Calculated properties

* BaLaFeMoO6 (P21/m, no. 11), transition: Néel: r²SCAN+U fit to orders mean-field Néel temperature T_N from energy mapping 451 K, Curie–Weiss temperature Θ_CW from exchange parameters fitted to magnetic orderings -467 K, magnon bandwidth from energy mapping 92 meV, magnon velocity from energy mapping 27.3 km s⁻¹
* Sn3O2 (Cmme): r²SCAN+rVV10 mean atomic volume 18.8 Å3/atom